Computed values

ZnAgPt2 in Pmmm, orthorhombic, neutral Zn_Pt defect, 32-atom supercell at +1% (100) epitaxial strain, {100} in tetragonal indexing; PBEsol; average outward displacement of the defect's nearest neighbors -0.018 Å; maximum host-atom displacement Δr_max 0.264 Å
C54 TiSi2 (001), 6.4 Å slab; PBEsol; surface energy per unit area 2.1 J/m²
MgHg2 in I4/mmm, (100) surface, 7.8 Å film; PBE; work function 4.0 eV
zinc-blende GaP (110) in F-43m, cubic, 7.7 Å slab; r2SCAN; electron affinity (EA) 4.2 eV; vs observed: electron affinity = 3.45 eV (single crystal, (110) face, cleaved surface, approximate preliminary value, photoemission)
Hf7ZrC8 in P4/mmm; PET-OMat-S (machine-learned potential); elastic stiffness constant C44 151.4 GPa; Poisson's ratio from the Hill-averaged bulk and shear moduli 0.211
IrO2 in P42/mnm, tetragonal, N_O defect, substitution level 1/16; PBEsol; a-axis lattice constant 4.482 Å; c-axis lattice parameter 3.153 Å; doped-site bond distance d_avg, averaged over the 3 nearest neighbours 1.916 Å; ΔV_atom/V_atom 0.021 %
ZnMg5O6, slab cut parallel to the (100) plane, roughly 13 Å in thickness, outermost Mg sites occupied by Cd; WC; electron affinity (EA) 4.3 eV
Co6TiGe6 (10-11) in P6/mmm, hexagonal, 3.8 Å slab; r2SCAN; work function 4.7 eV
SnBiSbS4 in R3m, sheet, 1 layer; rev-vdW-DF2; theoretical E_gap 0.7 eV
B2 AlRu in Pm-3m, cubic, Cd_Al defect, substitution level 1/16; r2SCAN; a-axis lattice constant 2.998 Å; doped-site bond distance d_avg, averaged over the 8 nearest neighbours 2.651 Å; ΔV_atom/V_atom 1.560 %
SnMo6S8 in R-3, rhombohedral, Br_S defect (3-fold site), substitution level 1/16; PET-MAD-S 1.6 (machine-learned potential); ΔE_sub 0.2 eV
WSnS2TeSe in P3m1, trigonal; rev-vdW-DF2; electronic density of states near the Fermi level (within about 0.4 eV) 0.248 states/eV per atom
α-Hf (10-10), 13.7 Å slab; r2SCAN (remark: doubtful: it includes the strain energy of another functional's geometry); surface energy per unit area 2.1 J/m²
Mg3P2 in Ia-3, cubic, neutral Mg_i defect, supercell size: 40 atoms; PBE; maximum host-atom displacement Δr_max 0.245 Å
GaInO3 (0001) in R-3, rhombohedral, 18.8 Å slab; PBEsol; surface energy per unit area 1.2 J/m²
Si2N2O, (010) film, about 8 Å thick, with P for the outermost N; PBEsol; ⟨dNN⟩ 1.707 Å; thickness t measured between outermost atomic centres 8.384 Å; distance from a substituted site to the nearest host atom in the film 2.077 Å
Zn2MgO3 in Cm, monoclinic; PBE+D3; formation energy -2.0 eV/atom
Sn3Ge5 in Cm, monoclinic; PBE; electronic density of states near the Fermi level (within about 0.4 eV) 0.194 states/eV per atom
CuMn (10-10) in R-3m, rhombohedral, 3.5 Å slab; PBEsol (remark: doubtful); ⟨dNN⟩ 2.329 Å; slab thickness between the outermost nuclei 2.443 Å; smallest interatomic separation 2.170 Å
ReMoSe4 in Cm, monoclinic, 2D sheet, 2L; PBE+D3(BJ); ⟨dNN⟩ 2.514 Å; thickness t measured between outermost atomic centres 9.986 Å; average interlayer distance d 6.409 Å
Zn6S5Se in P3m1, neutral Zn vacancy (site 2 of 6), 36-atom cell; PBE (remark: doubtful: the moment doesn't fit the electron count, so bands are partly filled on this k-mesh); net spin magnetic moment per cell 0.541 Bohr magnetons; largest atomic spin magnetic moment 0.065 Bohr magnetons
TaMoS2Se2 in P3m1, trigonal, P_S defect (next to 3 Ta), substitution level 1/8; PBE+D3(BJ); electronic density of states near the Fermi level (within about 0.4 eV) 0.364 states/eV per atom
BiSnSbTe4, 2D sheet; r2SCAN (remark: doubtful: it includes the strain energy of another functional's geometry); formation energy -0.2 eV/atom
Cd5MgO6 in Cm, monoclinic; PBE; mean atomic volume 16 A^3/atom